First-principles data

Q: What does vdW-DF2 give for SiCl$_2$ adsorbed on Ir(111)-(2×2)-O with 0.25 ML O in fcc hollows (coverage 0.98 × 10¹⁴ cm⁻², molecular state) (remark: a bond of the surface opens)?
A: The length of the shortest adsorbate-to-surface Si-O bond is 1.63 Å.

Q: What does r2SCAN+rVV10 give for trisilylamine adsorbed on amorphous InGaZnO4 with 6.9 OH per nm² (coverage 0.86 per nm², intact) (remark: one small patch, and a learned potential made the glass; the surface is metastable, as it has a lower form; at best metastable, as a reacted form is lower in r2SCAN+rVV10)?
A: The length of the shortest adsorbate-to-surface Si-O bond is 2.00 Å, the min. d(H···N), H-bond with surface O-H as the donor is 1.84 Å, the largest Δr(Si–N) upon adsorption is 0.136 Å and the largest Δr(Si–H) upon adsorption is 0.012 Å.

Q: What does r2SCAN+rVV10 give for SiI$_4$/a-Al$_2$O$_3$ with 7.2 surface OH groups per nm² (coverage 0.90 × 10¹⁴ cm⁻², molecular state) (remark: one small patch, and a learned potential made the glass; the surface is metastable, as it has a lower form; at best metastable, as a reacted form is lower in r2SCAN+rVV10)?
A: The length of the shortest adsorbate-to-surface Si-O bond is 1.84 Å, the min. d(H···I), H-bond with surface O-H as the donor is 2.76 Å and the largest Δr(I–Si) upon adsorption is 0.144 Å.

Q: What does r2SCAN+rVV10 give for SiF$_2$ on Si(100)-(2×1) bearing an OH–H pair on every dimer in the same-side (non-alternating) arrangement along the row (coverage 0.85 × 10¹⁴ cm⁻², molecular state) (remark: at best metastable, as a reacted form is lower in r2SCAN+rVV10)?
A: The length of the shortest adsorbate-to-surface Si-O bond is 1.92 Å, the min. d(H···F), H-bond with surface O-H as the donor is 1.81 Å and the largest Δr(Si–F) upon adsorption is 0.061 Å.